According to DFT-PBEsol, monoclinic Cd2Hg3SSeTe3 (Cm) has a volume of 31.1 Å³/atom.

According to DFT-HSE06, monoclinic K3MgCoBiO6 (C2) has a calculated Eg of 2.41 eV.

According to DFT-r2SCAN, tetragonal V2Ru3In intermetallic (P4/mmm) has a ρλ figure of merit for c-axis transport of 32.52 10⁻¹⁶ Ω m².

At the DFT-PBEsol level, hexagonal calcium platinum boride CaPt3B2 (P6/mmm) shows a single-crystal elastic constant C33 of 345.6 GPa, a single-crystal elastic constant C44 of 92.81 GPa, a ħω_p (directional average) of 5.493 eV, an intraband plasma frequency ωp (E ∥ ab) of 3.790 eV, an intraband plasma energy for polarisation parallel to the c axis of 7.860 eV and a (ρλ)_avg over directions of 13.38 10⁻¹⁶ Ω m².

According to PET-MAD-S 1.6 (machine-learned potential), hexagonal Hf4AsGaN2 (P-6m2) has a bulk elastic modulus of 156 GPa.

According to DFT (LDA), PtNi (R-3m) has a volume of 12.7 Å³/atom.

According to PBEsol+DMFT, A15 iron (Pm-3n) ((001) in-plane biaxial strain of +2.4%) has a largest long-lived d-shell local moment in the paramagnetic state of 2.032 Bohr magnetons and a largest equal-time local magnetic moment of any d shell of 2.503 Bohr magnetons.

At the DFT-HSE06 level, tetragonal In2PtAg intermetallic (P4/mmm) shows a volume of 19.0 Å³/atom.

At the r2SCAN+D3(BJ)-ATM level, monoclinic Zn2Sb2O7 (C2/m) shows a ΔEf of -1.45 eV per atom.

According to DFT-PBEsol, rhombohedral NaSbTe2 (R3m) has a ΘD (elastic) of 172.3 K.

According to DFT-PBEsol, tetragonal KRbH2F4 (I422) (at a pressure of 4 GPa) (remark: without LO-TO splitting) has an ω_max(Γ) of 1728 1/cm.

According to DFT-PBEsol, trigonal ZnHg5S2Te4 (P3m1) has a bulk elastic modulus of 47 GPa.

According to r2SCAN+D3(BJ), gamma-yttrium disilicate (P21/c) has a calculated smallest valence-to-conduction band gap at the same k-point of 5.681 eV.

According to PET-MAD-S 1.6 (machine-learned potential), Ta3AsP2 (Fdd2) has a ΔEf of -0.88 eV per atom.

According to DFT-PBEsol, monoclinic rubidium thallium mercury sulfide RbTlHgS2 (P2/c) has a ⟨ε∞⟩ of 5.297 and a static refractive index n(0) averaged over directions of 2.301.

At the DFT-HSE06 level, YLuSbTe (C2/m) shows a N(E) within ~0.4 eV of EF of 0.349 states/eV per atom, a Hill shear modulus of 37.30 GPa, a VRH-averaged elastic modulus E of 93.89 GPa, an ω_max(Γ) of the simulation cell of 181.2 1/cm, an energy relative to the composition-weighted average of Y2SbTe and Lu2SbTe in their R-3m forms of -1.060 meV/atom and a polycrystalline Poisson's ratio ν (Hill average) of 0.259.